Mn2As3 (space group C2/m) / r²SCAN / manganese 3d density of states at the Fermi energy per eV per manganese atom 0.21 / arsenic 4s density of states at the Fermi energy per eV per arsenic atom 0.028 / arsenic 4p density of states at the Fermi energy per eV per arsenic atom 0.27
LaPd6Sn (space group P4/mmm) / r²SCAN / lanthanum 5d density of states at the Fermi energy per eV per lanthanum atom 0.21 / lanthanum 4f density of states at the Fermi energy per eV per lanthanum atom 0.026 / palladium 4d density of states at the Fermi energy per eV per palladium atom 0.12 / tin 5s density of states at the Fermi energy per eV per tin atom 0.027 / tin 5p density of states at the Fermi energy per eV per tin atom 0.39